Relaxed structures from a DFT study of the recoil ejection of O from the surface of initially bare Ru(10-10), then modified (added O: 8.7 per nm²)

They can include metastable forms, forms that only their symmetry keeps from distorting, and reference structures, such as a clean host or a free molecule. Many lattices were held, and may come from another functional. Learned potentials proposed many of the starting structures, and made any amorphous part.

A slab (8 O and 64 Ru atoms), relaxed in r2SCAN with the first 16 atoms held:
72
Lattice="10.788 0 0 0 8.5036 0 0 0 22.7" pbc="T T F"
Ru 0 1.063 2
Ru 2.697 1.063 2
Ru 5.394 1.063 2
Ru 8.091 1.063 2
Ru 0 5.315 2
Ru 2.697 5.315 2
Ru 5.394 5.315 2
Ru 8.091 5.315 2
Ru 1.349 3.189 2.779
Ru 4.045 3.189 2.779
Ru 6.742 3.189 2.779
Ru 9.44 3.189 2.779
Ru 1.349 7.441 2.779
Ru 4.045 7.441 2.779
Ru 6.742 7.441 2.779
Ru 9.44 7.441 2.779
Ru 1.35 1.068 4.276
Ru 4.046 1.057 4.27
Ru 6.744 1.068 4.276
Ru 9.44 1.057 4.27
Ru 1.35 5.32 4.276
Ru 4.046 5.308 4.27
Ru 6.744 5.32 4.276
Ru 9.44 5.308 4.27
Ru 0.003 3.19 5.064
Ru 2.693 3.193 5.066
Ru 5.397 3.19 5.064
Ru 8.087 3.193 5.065
Ru 0.003 7.442 5.064
Ru 2.693 7.445 5.065
Ru 5.397 7.442 5.064
Ru 8.087 7.445 5.065
Ru 0.022 1.067 6.673
Ru 2.679 1.065 6.675
Ru 5.416 1.067 6.673
Ru 8.073 1.065 6.675
Ru 0.022 5.319 6.673
Ru 2.679 5.317 6.675
Ru 5.416 5.319 6.673
Ru 8.073 5.317 6.675
Ru 4.052 3.144 7.408
Ru 9.446 3.144 7.408
Ru 1.349 3.246 7.443
Ru 6.743 3.246 7.443
Ru 4.052 7.396 7.408
Ru 9.446 7.396 7.408
Ru 1.348 7.497 7.443
Ru 6.742 7.498 7.443
Ru 4.044 1.008 8.953
Ru 9.438 1.008 8.953
Ru 1.347 1.133 8.961
Ru 6.741 1.133 8.961
Ru 4.043 5.259 8.953
Ru 9.438 5.26 8.952
Ru 1.347 5.384 8.961
Ru 6.741 5.384 8.961
Ru 2.806 3.165 9.739
Ru 5.277 3.169 9.746
Ru 8.199 3.166 9.739
Ru 10.67 3.17 9.746
Ru 2.805 7.417 9.739
Ru 5.276 7.421 9.746
Ru 8.199 7.417 9.739
Ru 10.67 7.421 9.746
O 1.347 2.205 10.721
O 6.741 2.205 10.721
O 1.347 6.457 10.721
O 6.741 6.457 10.721
O 4.035 0.146 10.781
O 9.429 0.146 10.781
O 4.035 4.397 10.781
O 9.429 4.397 10.781
